Simulation summary

At the r2SCAN level, alpha-Al4SiC4 (remark: without LO-TO splitting) shows a highest zone-center phonon frequency of 914 cm-1.
According to PBEsol, tetragonal Ag2BaAs2 [P4/mmm, tetragonal] (remark: without LO-TO splitting) has a highest zone-center phonon frequency of 166 cm-1.
According to BEEF-vdW, tetragonal Bi2Na2O2SSe [P4mm, tetragonal] has a formation energy of -0.98 eV/atom.
At the r2SCAN level, trigonal Pd2CaRaO6 [P3m1, trigonal] shows a lowest optical phonon at the zone centre (negative if imaginary) of -105.4 cm⁻¹, a mean electronic relative permittivity of 5.141 and a long-wavelength refractive index (mean over directions) of 2.267.